{"compound": "Sc4FeTe", "space_group": "C2/c", "system": "(001) surface, 5.1 Å film", "method": "r²SCAN+rVV10", "work function [eV]": 3.3}